First-principles data

amorphous HfO2 with 6.7×10¹⁴ OH/cm², (cyclopentadienyl)tris(dimethylamido)hafnium adsorbed on a full inhibitor layer of methanesulfonic acid (bound by MeSO3H + OH* → CH3SO3* + H2O; 4.2 per nm²), less one molecule per cell,, cell footprint 1.19 nm² by transition-state theory on optB88-vdW//r2SCAN+rVV10 (remark: not checked against measurements; one patch of a glass that a learned potential made; the reference layer relaxed to a lower form; with estimated vibrations) => Ea(molecular desorption, 250 °C) in the Arrhenius rate law 1.01 eV, log10 of the molecular desorption rate constant in s⁻¹ at 150 °C 7.0, log10 of the molecular desorption rate constant in s⁻¹ at 250 °C 9.3, log10 of the molecular desorption rate constant in s⁻¹ at 350 °C 10.9
amorphous Si3N4 with 4.3 NH2 and 4.3 NH per nm², tetrakis(ethylmethylamido)hafnium adsorbed, 2.33 nm² cell by transition-state theory on r2SCAN+rVV10 (remark: not checked against measurements; one patch of a glass that a learned potential made; the slab has a lower form) => Ea(molecular desorption, 250 °C) in the Arrhenius rate law 1.14 eV, log10(ν_des / s⁻¹) for desorption of the intact molecule at 250 °C 21.3, log10 of the molecular desorption rate constant in s⁻¹ at 150 °C 7.7, log10 of the molecular desorption rate constant in s⁻¹ at 250 °C 10.4, log10 of the molecular desorption rate constant in s⁻¹ at 350 °C 12.1
amorphous Al2O3 with 7.2×10¹⁴ OH/cm², MoOCl4 adsorbed on a full inhibitor layer of bis(dimethylamino)dimethylsilane (bound by SiMe2(NMe2)2 + H* → SiC4H12N* + C2H7N; 1.8 per nm²), less one molecule per cell,, cell footprint 1.11 nm² by transition-state theory on optB88-vdW//r2SCAN+rVV10 (remark: not checked against measurements; one patch of a glass that a learned potential made; the slab has a lower form; with estimated vibrations) => Ea(molecular desorption, 400 °C) in the Arrhenius rate law 1.00 eV, log10 of the molecular desorption rate constant in s⁻¹ at 250 °C 7.9, log10 of the molecular desorption rate constant in s⁻¹ at 400 °C 10.1, log10 of the molecular desorption rate constant in s⁻¹ at 550 °C 11.4
amorphous TiO2 with 4.1 OH per nm², MoO2Cl2 adsorbed on a full inhibitor layer of (dimethylamino)trimethylsilane (bound by SiMe3(NMe2) + H* → SiC3H9* + C2H7N; 3.4 per nm²), less one molecule per cell,, 1.46 nm² cell by transition-state theory on ωB97M-V//r2SCAN+rVV10 (remark: not checked against measurements; one patch of a glass that a learned potential made; with estimated vibrations) => Ea(molecular desorption, 400 °C) in the Arrhenius rate law 0.90 eV, log10 of the molecular desorption rate constant in s⁻¹ at 250 °C 10.0, log10 of the molecular desorption rate constant in s⁻¹ at 400 °C 11.9, log10 of the molecular desorption rate constant in s⁻¹ at 550 °C 13.1
bare W(110) slab, MoCl5 adsorbed on a full inhibitor layer of 1,3-diisopropylimidazol-2-ylidene (bound by IiPr → C9H15N2* + ½ H2; 1.3 per nm²), cell footprint 1.48 nm² by transition-state theory on rev-vdW-DF2//r2SCAN+rVV10 (remark: not checked against measurements; the inhibitors move aside, over an unknown barrier; with estimated vibrations) => Ea(molecular desorption, 400 °C) in the Arrhenius rate law 5.60 eV, log10 of the molecular desorption rate constant in s⁻¹ at 250 °C -35.3, log10 of the molecular desorption rate constant in s⁻¹ at 400 °C -23.2, log10 of the molecular desorption rate constant in s⁻¹ at 550 °C -15.6
bare Ru(0001) slab, HfCl4 adsorbed on a full inhibitor layer of acetylacetone (enol) (bound by Hacac → C5H7O2* + ½ H2; 2.5 per nm²), cell footprint 1.57 nm² by transition-state theory on r2SCAN+rVV10 (remark: not checked against measurements; with estimated vibrations) => Ea(molecular desorption, 250 °C) in the Arrhenius rate law 1.27 eV, log10(ν_des / s⁻¹) for desorption of the intact molecule at 250 °C 17.6, log10 of the molecular desorption rate constant in s⁻¹ at 150 °C 2.5, log10 of the molecular desorption rate constant in s⁻¹ at 250 °C 5.4, log10 of the molecular desorption rate constant in s⁻¹ at 350 °C 7.3
amorphous SiO2 with 4.1×10¹⁴ OH/cm², MoF6 adsorbed on a full inhibitor layer of acetylacetone (enol) (bound by Hacac → C5H7O2* + H*; 0.7 per nm²), cell footprint 1.45 nm² by transition-state theory on r2SCAN+rVV10 (remark: not checked against measurements; one patch of a glass that a learned potential made; the slab has a lower form; with estimated vibrations) => Ea(molecular desorption, 400 °C) in the Arrhenius rate law 0.59 eV, log10(ν_des / s⁻¹) for desorption of the intact molecule at 400 °C 15.3, log10 of the molecular desorption rate constant in s⁻¹ at 250 °C 9.6, log10 of the molecular desorption rate constant in s⁻¹ at 400 °C 10.9, log10 of the molecular desorption rate constant in s⁻¹ at 550 °C 11.7
pristine TiN(100), RuO4 adsorbed on a full inhibitor layer of HCOOH (bound by HCOOH → CHO2* + ½ H2; 5.6 per nm²), cell footprint 1.78 nm² by transition-state theory on r2SCAN+rVV10 (remark: not checked against measurements; its electronic state is in doubt; the adsorbed precursor is ionized, so this holds only at about one per cell; with estimated vibrations) => Ea(molecular desorption, 250 °C) in the Arrhenius rate law 0.84 eV, log10(ν_des / s⁻¹) for desorption of the intact molecule at 250 °C 15.4, log10 of the molecular desorption rate constant in s⁻¹ at 150 °C 5.3, log10 of the molecular desorption rate constant in s⁻¹ at 250 °C 7.3, log10 of the molecular desorption rate constant in s⁻¹ at 350 °C 8.6
bare Co(0001), tetrakis(dimethylamido)hafnium adsorbed on a full inhibitor layer of aniline (bound by aniline → C6H6N* + ½ H2; 2.0 per nm²), less one molecule per cell,, 1.47 nm² cell by transition-state theory on optB88-vdW//r2SCAN+rVV10 (remark: not checked against measurements; it binds more strongly between the inhibitors; rates may be too high at low temperature; with estimated vibrations) => Ea(molecular desorption, 250 °C) in the Arrhenius rate law 1.23 eV, log10 of the molecular desorption rate constant in s⁻¹ at 150 °C 4.4, log10 of the molecular desorption rate constant in s⁻¹ at 250 °C 7.3, log10 of the molecular desorption rate constant in s⁻¹ at 350 °C 9.2
bare Mo(110) slab, MoF6 adsorbed, cell footprint 1.12 nm² by transition-state theory on r2SCAN+rVV10 => Ea(molecular desorption, 250 °C) in the Arrhenius rate law 3.31 eV, log10(ν_des / s⁻¹) for desorption of the intact molecule at 250 °C 16.1, log10 of the molecular desorption rate constant in s⁻¹ at 150 °C -23.4, log10 of the molecular desorption rate constant in s⁻¹ at 250 °C -15.9, log10 of the molecular desorption rate constant in s⁻¹ at 350 °C -10.8, log10 of the molecular desorption rate constant in s⁻¹ at 450 °C -7.1
hydroxylated m-ZrO2(-111) with 4.5 bridging OH/nm², tetrakis(dimethylamido)zirconium adsorbed, cell footprint 1.33 nm² by transition-state theory on optB88-vdW//r2SCAN+rVV10 (remark: not checked against measurements; includes a rearrangement of the surface) => Ea(molecular desorption, 250 °C) in the Arrhenius rate law 2.68 eV, log10 of the molecular desorption rate constant in s⁻¹ at 150 °C -6.4, log10 of the molecular desorption rate constant in s⁻¹ at 250 °C -0.2, log10 of the molecular desorption rate constant in s⁻¹ at 350 °C 3.9, log10 of the molecular desorption rate constant in s⁻¹ at 450 °C 6.8
amorphous MoO3 with 4.1 OH per nm² (a model of molybdenum's native oxide), HfCl4 adsorbed on a full inhibitor layer of 3-hexyne (bound by hexyne + H* → C6H11*; 2.7 per nm²), less one molecule per cell,, 1.46 nm² cell by transition-state theory on optB88-vdW//r2SCAN+rVV10 (remark: not checked against measurements; one patch of a glass that a learned potential made; with estimated vibrations) => Ea(molecular desorption, 250 °C) in the Arrhenius rate law 1.11 eV, log10 of the molecular desorption rate constant in s⁻¹ at 150 °C 4.5, log10 of the molecular desorption rate constant in s⁻¹ at 250 °C 7.1, log10 of the molecular desorption rate constant in s⁻¹ at 350 °C 8.8
bare WC(0001), ending in W, aniline adsorbed, 0.88 nm² cell by transition-state theory on r2SCAN+rVV10 (remark: not checked against measurements) => Ea(molecular desorption, 250 °C) in the Arrhenius rate law 3.31 eV, log10(ν_des / s⁻¹) for desorption of the intact molecule at 250 °C 19.4, log10 of the molecular desorption rate constant in s⁻¹ at 150 °C -20.0, log10 of the molecular desorption rate constant in s⁻¹ at 250 °C -12.4, log10 of the molecular desorption rate constant in s⁻¹ at 350 °C -7.3, log10 of the molecular desorption rate constant in s⁻¹ at 450 °C -3.7
amorphous WO3 with 4.1 OH per nm² (a model of tungsten's native oxide), bis(ethylcyclopentadienyl)ruthenium adsorbed on a full inhibitor layer of (dimethylamino)trimethylsilane (bound by SiMe3(NMe2) + H* → SiC3H9* + C2H7N; 2.7 per nm²), less one molecule per cell,, 1.46 nm² cell by transition-state theory on r2SCAN+rVV10 (remark: not checked against measurements; one patch of a glass that a learned potential made; with estimated vibrations) => Ea(molecular desorption, 250 °C) in the Arrhenius rate law 0.78 eV, log10(ν_des / s⁻¹) for desorption of the intact molecule at 250 °C 18.2, log10 of the molecular desorption rate constant in s⁻¹ at 150 °C 8.9, log10 of the molecular desorption rate constant in s⁻¹ at 250 °C 10.7, log10 of the molecular desorption rate constant in s⁻¹ at 350 °C 11.9
bare Cu(111), RuO4 adsorbed on a full inhibitor layer of 3-hexyne (bound by hexyne → C6H9* + ½ H2; 2.7 per nm²), less one molecule per cell,, 1.48 nm² cell by transition-state theory on optB88-vdW//r2SCAN+rVV10 (remark: not checked against measurements; with estimated vibrations) => Ea(molecular desorption, 250 °C) in the Arrhenius rate law 2.63 eV, log10 of the molecular desorption rate constant in s⁻¹ at 150 °C -14.3, log10 of the molecular desorption rate constant in s⁻¹ at 250 °C -8.3, log10 of the molecular desorption rate constant in s⁻¹ at 350 °C -4.3
bare (001) face of TiSi2 in the C54 structure (Strukturbericht notation), tetrakis(dimethylamido)hafnium adsorbed on a full inhibitor layer of 3-hexyne (bound by hexyne → C6H9* + H*; 2.6 per nm²), less one molecule per cell,, cell footprint 1.57 nm² by transition-state theory on optB88-vdW//r2SCAN+rVV10 (remark: not checked against measurements; the slab has a lower form; with estimated vibrations) => Ea(molecular desorption, 250 °C) in the Arrhenius rate law 1.81 eV, log10 of the molecular desorption rate constant in s⁻¹ at 150 °C 2.4, log10 of the molecular desorption rate constant in s⁻¹ at 250 °C 6.6, log10 of the molecular desorption rate constant in s⁻¹ at 350 °C 9.4